Crystal	Case	Functional	Remark	Result
polar orthorhombic HfO₂ (space group 29) with cation-site Sr at 3.12% and compensating O vacancies on 1.56% of the O sublattice	(001) film, 0% biaxial strain, one Hf₃₁SrO₆₃ SQS	r²SCAN+rVV10	-	average effective coordination number of Sr 6.3; mean bond length at Sr sites 2.435 Å; average effective coordination number of Hf 6.7; mean bond length at Hf sites 2.128 Å; average effective coordination number of O 3.4; mean bond length at O sites 2.129 Å
Sr-doped tetragonal (P42/nmc) ZrO₂ with Sr on 3.12% of cation sites and compensating vacancies on 1.56% of O sites	epitaxially strained to the (111) plane of the polar phase at +3% biaxial strain, in its own lowest-energy orientation, single Zr₃₁SrO₆₃ SQS	r²SCAN+rVV10	the tetragonal cell is distorted, and is tetragonal only on average	average effective coordination number of Sr 6.5; mean bond length at Sr sites 2.486 Å; average effective coordination number of Zr 6.4; mean bond length at Zr sites 2.145 Å; average effective coordination number of O 3.3; mean bond length at O sites 2.149 Å
polar orthorhombic ZrO₂ (space group 29) with cation-site Sr at 6.25% and compensating O vacancies on 3.12% of the O sublattice	(111) film, -2% biaxial strain, one Zr₃₀Sr₂O₆₂ SQS	r²SCAN+rVV10	-	average effective coordination number of Sr 6.6; mean bond length at Sr sites 2.453 Å; average effective coordination number of Zr 6.5; mean bond length at Zr sites 2.126 Å; average effective coordination number of O 3.3; mean bond length at O sites 2.129 Å
polar orthorhombic HfO₂ (space group 29) with cation-site Sr at 6.25% and compensating O vacancies on 3.12% of the O sublattice	(001) film, -2% biaxial strain, one Hf₃₀Sr₂O₆₂ SQS	r²SCAN+rVV10	-	average effective coordination number of Sr 6.0; mean bond length at Sr sites 2.430 Å; average effective coordination number of Hf 6.6; mean bond length at Hf sites 2.110 Å; average effective coordination number of O 3.3; mean bond length at O sites 2.112 Å
Sr-doped tetragonal (P42/nmc) Hf₀.₅Zr₀.₅O₂ with Sr on 3.12% of cation sites and compensating vacancies on 1.56% of O sites	epitaxially strained to the (111) plane of the polar phase at -2% biaxial strain, in its own lowest-energy orientation, single Zr₁₆Hf₁₅SrO₆₃ SQS	r²SCAN+rVV10	the tetragonal cell is distorted, and is tetragonal only on average	average effective coordination number of Sr 6.8; mean bond length at Sr sites 2.443 Å; average effective coordination number of Hf 6.7; mean bond length at Hf sites 2.124 Å; average effective coordination number of Zr 6.6; mean bond length at Zr sites 2.142 Å